At the HISS level, the (100) Hf2Si surface (I4/mcm) (6.5 Å film) shows a computed band gap of 0.00 eV. According to hybrid DFT (HSE06), the (100) AgCd2GaO4 surface (I-42m) (7.7 Å film) has an IP of 7.65 eV. According to hybrid DFT (HSE06), mercury substituting for cadmium (Hg_Cd) in NaCdSb (P4/nmm) (1 in 8) (remark: doubtful: it includes the strain energy of another functional's geometry) has a substitution energy of 0.44 eV. According to DFT (PBEsol), Na substituting for Sc in wolframite-type ScNbO4 (P2/c) (1 in 4) has a substitution energy of 9.23 eV. According to hybrid DFT (HSE06), Hf4C2SiGe (P-6m2) has a computed band gap of 0.00 eV. According to hybrid DFT (HSE06), the (010) CdZn3S3Se surface (Cm) (9.8 Å film) has a computed Eg^dir of 3.204 eV. At the PET-OMAD-S (machine-learned potential) level, Sc2In3GaN6 (C2/m) (remark: without LO-TO splitting) shows an ω_max(Γ) of 565 cm^-1. According to HSE12s, the neutral oxygen self-interstitial (O_i) in LaCuO3 (Imma) (40-atom cell) has a density of states N(E) averaged over approximately EF ± 0.4 eV of 0.233 states/eV per atom. At the r2SCAN-L level, Pd3CuO (Pm-3m) shows a density of states N(E) averaged over approximately EF ± 0.4 eV of 0.539 states/eV per atom. According to r2SCAN+D3(BJ), AgAuCuSn (P3m1) has a density of states N(E) averaged over approximately EF ± 0.2 eV of 0.366 states/eV per atom and a mean carrier speed at the Fermi energy of 9.638 10⁵ m/s. According to rVV10, a neutral S-on-Ga antisite (next to 1 In and 3 S) in In6Ga2Se7S (P3m1) (48-atom cell, from the pure elements) has a defect formation enthalpy ΔHf of 1.44 eV. According to DFT (LDA), a slab cut parallel to the (100) plane of ZrCoPt2 (about 8 Å thick ({110} on the underlying tetragonal axes)) has a total magnetic moment per atom of 0.27 Bohr magnetons per atom. At the DFT (PBEsol) level, a neutral titanium-on-aluminum antisite defect (Ti_Al) in Ti2IrCo2PtAl2 (P-4m2) (32-atom cell, from the pure elements) shows a defect formation enthalpy ΔHf of 0.86 eV. According to DFT (r2SCAN), arsenic substituting for copper (As_Cu) (site 1 of 2) in famatinite-type Cu3SbSe4 (1 in 12) has a density of states N(E) averaged over approximately EF ± 0.4 eV of 0.386 states/eV per atom. According to rev-vdW-DF2, the (100) Ti2TaNbN4 surface (I4/mmm) (10.8 Å film) has a density of states N(E) averaged over approximately EF ± 0.2 eV of 0.451 states/eV per atom. At the DFT (r2SCAN) level, a neutral tantalum-on-aluminum antisite defect (Ta_Al) in Ta2Ir2AlSb (Fdd2) (24-atom cell) shows a computed energy gap between occupied and unoccupied states of 0.000 eV and a computed maximum gap around the Fermi energy of 0.207 eV. According to r2SCANh, the neutral carbon self-interstitial (C_i) in Si4CGe3 (C2) (64-atom cell) (remark: doubtful) has a computed maximum gap around the Fermi energy of 0.804 eV and a computed energy gap between occupied and unoccupied states of 0.804 eV. According to SCAN+rVV10, a neutral vacancy on the scandium sublattice (V_Sc) (site 3 of 3) in Sc5PtNi4 (P4/mmm) (40-atom cell) has a density of states N(E) averaged over approximately EF ± 0.4 eV of 0.625 states/eV per atom. At the DFT (PBEsol) level, oxygen substituting for nitrogen (O_N) (site 4 of 5) in Hf8CN5 (P1) (1 in 10) shows a density of states N(E) averaged over approximately EF ± 0.4 eV of 0.448 states/eV per atom. At the r2SCAN+rVV10 level, the (10-10) Ni6Zn2Ge surface (P-62m) (17.6 Å film) shows a work function Φ of 4.92 eV. At the DFT (PBEsol) level, La5NS4 (R-3m) (remark: without LO-TO splitting) shows an ω_max(Γ) of 296 cm^-1. According to PET-OMAD-S (machine-learned potential), Nb4GaGe (P4/mcc) has a polycrystalline shear modulus in the Voigt-Reuss-Hill approximation of 83.23 GPa, an isotropic Young's modulus in the Voigt–Reuss–Hill (VRH) scheme of 213.2 GPa, an elastic stiffness constant C11 of 249.6 GPa, an elastic stiffness constant C12 of 123.7 GPa, an elastic stiffness constant C13 of 119.0 GPa and an elastic stiffness constant C33 of 238.9 GPa. At the DFT (r2SCAN) level, gold substituting for zinc (Au_Zn) (next to 4 Te) in Zn5SSe2Te2 (I-4m2) (1 in 15) shows a substitution energy of 1.63 eV. According to hybrid DFT (HSE06), the (10-10) surface of Y3AuAl3Ge2 (P-62m) (12.1 Å film) (remark: doubtful) has a density of states N(E) averaged over approximately EF ± 0.2 eV of 0.382 states/eV per atom.